Computed values

M'-type lutetium orthotantalate, (100) plane strained biaxially by +2%, remaining dimensions unchanged; HSE06; computed minimum direct energy gap: 6.038 eV